1. Pt₃Se₄Te₂ (P3m1), +0.8% [11-20] uniaxial strain: HSEsol computed electronic band gap 0.00 eV
2. NbCuAl (P4/nmm): AM05 computed electronic band gap 0.00 eV
3. CdMnP (P4/nmm): WC computed electronic band gap 0.00 eV
4. orthorhombic silicon disulfide, -2.25% [010] uniaxial strain: PBEsol+D3(BJ) (remark: doubtful: it relaxed to a cell whose proportions differ from the given one's by over 8%) computed electronic band gap 2.39 eV
5. 2H-tungsten diselenide: HSE06+D3(BJ) computed electronic band gap 1.49 eV; vs lab value: band gap 1.2 eV (2H, bulk, indirect)
6. MoRh (P2₁/m): r²SCAN computed electronic band gap 0.00 eV; vs lab value: MoRh (phase not stated): band gap 0 eV (a metal, no gap)
7. NaK₃ZrSe₄ (P-43m): r2SCAN0 computed electronic band gap 3.67 eV
8. MoAlB₄ (P6/mmm), -1.6% [1-100] uniaxial strain: HSE06 computed electronic band gap 0.00 eV
9. beta-NaFeO2-type magnesium silicon nitride, (100) in-plane biaxial strain of +1.5%: LDA computed electronic band gap 4.16 eV; vs lab value: unstrained MgSiN2 (Pna21): band gap 5.6 eV (X-ray emission and absorption)
10. PdMn₇ (Fm-3m): r²SCAN (remark: doubtful) computed electronic band gap 0.00 eV
11. cubic indium phosphide (F-43m): HSE06 computed electronic band gap 1.38 eV; vs lab value: band gap 1.35 eV (300 K)
12. SrPt₂GaAl (I-4m2): HSE03 computed electronic band gap 0.00 eV
13. Mg₂LaYSc₂Pt₄ (C222): HSE12s computed electronic band gap 0.00 eV
14. Mg5SSeTe3 (R3m): GW (G0W0 from PBEsol) computed electronic band gap 2.81 eV
15. Sc₂ZrIn (P4/mmm), (001) in-plane biaxial strain of +2%: LDA computed electronic band gap 0.00 eV
16. Ca₂MgN₂ (C2/m): LDA (remark: doubtful: the gap is so narrow that the bands may be crossed or inverted) computed electronic band gap 0.13 eV